{"formula": "Ir(111) with a terrace Cl coverage of 5.9 nm⁻²", "case": "etch step *IrCl2 + *Cl → IrCl3(g) (the Ir is an adatom, and takes Cl from the terrace), surface unit cell of 1.02 nm²", "xc": "r2SCAN+rVV10", "remark": "the open-shell product is less sure", "zero-point correction to the reaction energy (to the separated products) [eV]": -0.03}
{"formula": "F–Y pair (neutral atoms, isolated)", "case": "lowest electronic state found, head-on collision, vs. center-of-mass energy", "xc": "scalar-relativistic CCSD(T)", "remark": "not checked against measurements", "distance of closest approach (at 1 eV) [Å]": 1.401, "distance of closest approach (at 3 eV) [Å]": 1.359, "distance of closest approach (at 10 eV) [Å]": 1.254, "distance of closest approach (at 30 eV) [Å]": 1.085, "distance of closest approach (at 100 eV) [Å]": 0.861, "distance of closest approach (at 300 eV) [Å]": 0.662}
{"formula": "amorphous In-Ga-Zn oxide (In:Ga:Zn = 2:1:1)", "case": "O atom (bonded to 2 In, 1 Ga and 1 Zn; 3.35 Å from the defect) at an O vacancy holding one H (charge +1; as H on metal; the missing O was bonded to 1 In, 1 Ga and 1 Zn; nearest metals Zn at 1.7 Å, In at 2.1 Å, Ga at 2.5 Å, Ga at 3.0 Å and Zn at 3.6 Å)", "xc": "DFT (r2SCAN)", "remark": "not checked against measurements; a learned potential made the glass; includes a lasting rearrangement of the glass; without the cell's charged background, about 0.2 eV higher per unit of positive charge; with the core hole its sign may differ", "initial-state O 1s binding-energy shift (relative to its element's mean in the defect-free film) [eV]": 0.07, "initial-state O 1s binding-energy shift (relative to the same atom without the defect) [eV]": -0.13}
{"formula": "quartz (silicon dioxide)", "sg": "P3₂21, No. 154", "case": "Ga-H pair (Ga(Si)–Hᵢ), total magnetization (μB): 1 for q = +1, 0 for q = 0", "xc": "r2SCAN + one-dimensional multiphonon theory with HSE06 coupling", "remark": "one charge would lose its carrier to a band; depends on the cell's size; such values missed their lab check badly, and real capture can be far faster", "direct multiphonon capture cross-section at 300 K (hole capture at charge 0) [cm²]": 1.1e-18}